r2SCAN+U predicts that the (01$\bar{1}$2) facet of La$_3$MoO$_6$ in R$\bar{3}$ (on: anion) has a ΔE_H* (anion site) of -0.60 eV.

r2SCAN+U gives the (100) facet of CoCu$_2$O$_5$Si in C2/m (on: anion) a ΔE_H* (anion site) of -0.55 eV.

r2SCAN gives the (10$\bar{1}$10) facet of Mg$_4$O$_5$V in R$\bar{3}$m (on: anion) a ΔE_H* (anion site) of 1.64 eV.

r2SCAN+U predicts that the (010) facet of La$_2$Mo$_3$O$_{12}$ in C2/c has a ΔE_H* (anion site) of -0.22 eV.

r2SCAN gives the (0001) facet of O$_6$SnSrTe in P312 a ΔE_H* (anion site) of 0.22 eV.

r2SCAN predicts that the (100) surface of Ba3CoO5 in I4/mcm (on: anion) has a ΔE_H* (anion site) of -1.21 eV.

r2SCAN predicts that the (11-20) surface of Sc2MoO6 in P321 (on: anion) has a ΔE_H* (anion site) of -0.48 eV.

r2SCAN gives the (001) facet of scheelite-type BaO$_4$W a ΔE_H* (anion site) of 1.64 eV.

r2SCAN gives the (101) facet of BO$_4$Ta in I4$_1$/amd a ΔE_H* (anion site) of 0.89 eV.

r2SCAN gives the (100) surface of zircon-type ScAsO4 in I41/amd a ΔE_H* (anion site) of 0.44 eV.

r2SCAN+U predicts that the (010) surface of La2MnTiO6 in P21/c has a ΔE_H* (anion site) of 0.19 eV.

r2SCAN+U predicts that the (112) facet of Mg$_4$Mo$_2$O$_9$ in C2/c has a ΔE_H* (anion site) of -0.46 eV.

r2SCAN predicts that the (11-20) surface of MgHfO3 in R-3 (on: anion) has a ΔE_H* (anion site) of 0.89 eV.

r2SCAN+U predicts that the (10$\bar{1}$) facet of NiO$_4$Te in P2$_1$/c has a ΔE_H* (anion site) of -1.21 eV.

r2SCAN+U predicts that the (110) facet of Fe$_2$O$_{13}$V$_4$ in P2$_1$/c has a ΔE_H* (anion site) of -1.33 eV.

r2SCAN+U gives the (42-1) surface of Gd2MoO6 in C2/c a ΔE_H* (anion site) of -1.19 eV.